First-principles data

formula & symmetry & system & method & remark & result \\
\hline
zinc telluride & - & nearest-neighbor H(i)–Va(Zn) pair, in its lowest form at each charge & HSE06 & not checked against measurements & relaxation volume (charge 0) -4.9 Å³; slope of the formation energy with tensile biaxial strain in the (001) plane (charge 0, minimum over orientations) -9 meV/%; slope of the formation energy with tensile biaxial strain in the (001) plane (charge 0, maximum over orientations) 25 meV/%; slope of the formation energy with tensile strain under uniaxial stress along [110] (charge 0, minimum over orientations) -15 meV/%; slope of the formation energy with tensile strain under uniaxial stress along [110] (charge 0, maximum over orientations) 25 meV/% \\
tetragonal rutile tin dioxide & - & nearest-neighbor Va(O)–Sb(Sn) pair, in its lowest form at each charge & HSE06 & the pair may not be bound; not checked against measurements & relaxation volume (charge +3, Fermi level at the valence band top) 0.9 Å³; relaxation volume (charge +3, Fermi level at the conduction band bottom) 27.3 Å³; slope of the formation energy with tensile biaxial strain in the (001) plane (charge +3, Fermi level at the valence band top) 21 meV/%; slope of the formation energy with tensile strain under uniaxial stress along [100] (charge +3, Fermi level at the valence band top) 4 meV/% \\
IrO2 & P42/mnm & Cl migration by the interstitial mechanism, at rest Cl takes a site of O and pushes that atom out, at the highest saddle for diffusion along [001], Cl next to 6 O and 6 Ir & r2SCAN & rough, from a coarse k-mesh & relaxation volume 8.1 Å³ \\
β-silicon nitride & P6_3/m, No. 176 & nearest-neighbor C(Si)–Al(Si) pair, in its lowest form at each charge & r2SCAN & not checked against measurements & relaxation volume (charge -1, Fermi level at the valence band top) -6.1 Å³; relaxation volume (charge -1, Fermi level at the conduction band bottom) -8.4 Å³; slope of the formation energy with tensile biaxial strain in the (001) plane (charge -1, Fermi level at the valence band top) 167 meV/%; slope of the formation energy with tensile strain under uniaxial stress along [100] (charge -1, Fermi level at the valence band top, minimum over orientations) 35 meV/%; slope of the formation energy with tensile strain under uniaxial stress along [100] (charge -1, Fermi level at the valence band top, maximum over orientations) 66 meV/% \\
4H-SiC & P63mc & Mg on Si's site next to a vacancy of C, in its lowest form at each charge & r2SCAN & not checked against measurements & relaxation volume (charge -1, Fermi level at the valence band top) 4.5 Å³; relaxation volume (charge -1, Fermi level at the conduction band bottom) 4.1 Å³; slope of the formation energy with tensile biaxial strain in the (001) plane (charge -1, Fermi level at the valence band top) 5 meV/%; slope of the formation energy with tensile strain under uniaxial stress along [100] (charge -1, Fermi level at the valence band top, minimum over orientations) -10 meV/%; slope of the formation energy with tensile strain under uniaxial stress along [100] (charge -1, Fermi level at the valence band top, maximum over orientations) 27 meV/% \\
BN & F-43m & C on N's site next to C on N's site, in its lowest form at each charge & DD-r2SCAN & not checked against measurements & relaxation volume (charge 0) 3.6 Å³; slope of the formation energy with tensile biaxial strain in the (001) plane (charge 0, minimum over orientations) -234 meV/%; slope of the formation energy with tensile biaxial strain in the (001) plane (charge 0, maximum over orientations) 37 meV/%; slope of the formation energy with tensile strain under uniaxial stress along [110] (charge 0, minimum over orientations) -118 meV/%; slope of the formation energy with tensile strain under uniaxial stress along [110] (charge 0, maximum over orientations) 142 meV/% \\
HZO & Pc, No. 7 & nearest-neighbor Ti(Hf)–N(O) pair, an ordered alloy, in its lowest form at each charge & HSE06 & not checked against measurements & relaxation volume (charge +1, Fermi level at the valence band top) -1.1 Å³; relaxation volume (charge +1, Fermi level at the conduction band bottom) 0.7 Å³; slope of the formation energy with tensile biaxial strain in the (001) plane (charge +1, Fermi level at the valence band top) 58 meV/%; slope of the formation energy with tensile strain under uniaxial stress along [100] (charge +1, Fermi level at the valence band top) 43 meV/% \\
monoclinic HfO2 & P21/c & Ba on Hf's site next to S on O's site, in its lowest form at each charge & HSE06 & not checked against measurements & relaxation volume (charge -2, Fermi level at the valence band top) 22.8 Å³; relaxation volume (charge -2, Fermi level at the conduction band bottom) 22.6 Å³; slope of the formation energy with tensile biaxial strain in the (001) plane (charge -2, Fermi level at the valence band top) -682 meV/%; slope of the formation energy with tensile strain under uniaxial stress along [100] (charge -2, Fermi level at the valence band top) -191 meV/% \\